With r2SCAN, we obtain for monoclinic RuSc2Si2 [C2/m] a volumetric mass density of 4.79 g/cm^3, an energy relative to competing phases of 2 meV/atom, a cohesion energy of 5.67 eV per atom and a D(EF) of 0.55 per eV per atom.
With r2SCAN+rVV10, we obtain for LaRhSi [P213] a volumetric mass density of 6.93 g/cm^3, an energy relative to competing phases of -25 meV/atom, a cohesion energy of 6.00 eV per atom and a D(EF) of 0.30 per eV per atom.